DFT results

Crystal & Space group & System & Method & Average volume per atom [Å3/atom] \\
\hline
WMo$_2$STe$_3$Se$_2$ & Cm & +1.5% isotropic strain within the (001) plane & rVV10 & 24.4 \\